DFT results

At the r2SCAN meta-GGA level, an isolated Ta impurity in B2 RuTi shows a dissolution energy of tantalum of -1.05 eV, an E_sol(Ta) at the solubility limit of -0.10 eV, a misfit volume of Ta of 2.9 Å3 and a Ta–vacancy binding energy of 0.24 eV.